| formula | case | functional | remark | core-level Hf 4f7/2 binding-energy shift (relative to the substrate's own line) [eV] | initial-state part of the Hf 4f7/2 shift (relative to the substrate's own line) [eV] | final-state (screening) part of the Hf 4f7/2 shift (relative to the substrate's own line) [eV] |
|---|---|---|---|---|---|---|
| bare monoclinic-phase HfO<sub>2</sub> (001) substrate | surface Hf atom (bonded to 5 O, and to P of the adsorbate; 0.9 Å below the adsorbate-free surface's top heavy atom) beside intact adsorbed PH3, coverage 0.95 per nm² | r²SCAN ΔSCF on r²SCAN+rVV10 geometries | its lab check passed, but had no case like this; the surface is metastable, as it has a lower form; less sure for a transition metal in a compound | -0.05 | -0.13 | 0.08 |